First-principles data

Calculations on the initial uptake of MoO2Cl2 with no inhibitor on amorphous WO3 with 4.1 OH per nm² (a model of tungsten's native oxide) versus amorphous HfO2 with 6.7 OH per nm² (precursor at 10 Pa) with transition-state theory on ωB97M-V//r2SCAN+rVV10 (no better than guessing on published processes) (remark: r2SCAN+rVV10 missed its lab check on sticking probabilities; first steps on ideal surfaces, not a film's selectivity; one patch of a glass that a learned potential made; the limits are for a further step that takes 1 s or no time; this approach missed its lab check on selectivity; uptake on oxidised W may be too low) yield a lower limit of log10 of the uptake rate on oxidised W over that on HfO2 (250 °C) of -3.1 and a upper limit of log10 of the uptake rate on oxidised W over that on HfO2 (250 °C) of -1.9.